formula, symmetry, theory, remark, result
Hf₂Ag₃, #129, r²SCAN, -, bulk modulus 130 GPa
Mg₂SBr₂, #164, r2SCAN+rVV10 shifted to the HSE06 gap, -, refractive index at long wavelengths 1.99; electronic permittivity 3.95; refractive index at 589 nm 2.03; birefringence at long wavelengths 0.024; birefringence at 589 nm 0.028; Abbe number 30
MgRuCuZn, #47, r²SCAN, -, field gradient Vzz (Mg) 1.93 ×10²¹ V/m²; field gradient's asymmetry (Mg) 0.07; quadrupole coupling size (Mg) 9.29 MHz; highest NQR line (Mg) 2.78 MHz; field gradient Vzz (Ru) 1.53 ×10²¹ V/m²; field gradient's asymmetry (Ru) 0.85
CrRhP, #62, r²SCAN, -, volume 13.5 Å³/atom
HfTi₂Fe₉, #166, r²SCAN, "metallic, and in good metals electrons carry most of the heat", bulk over shear modulus 1.70; longitudinal sound speed 5.93 km/s; transverse sound speed 3.41 km/s; mean sound speed 3.78 km/s; Debye temperature 475 K; minimum lattice thermal conductivity 1.3 W/(m K)
NiAu₃, #139, r²SCAN, -, nearest neighbours (Ni–Au) 2.80 Å; nearest neighbours (Au–Au) 2.81 Å
MnN, #12, r²SCAN, -, formation energy -0.56 eV/atom
Tl₂MnGeSe₄, #121, r2SCAN+rVV10, -, mean Bader basin volume (Tl) 27.1 Å³; mean Bader basin volume (Mn) 15.0 Å³; mean Bader basin volume (Ge) 15.3 Å³; mean Bader basin volume (Se) 31.4 Å³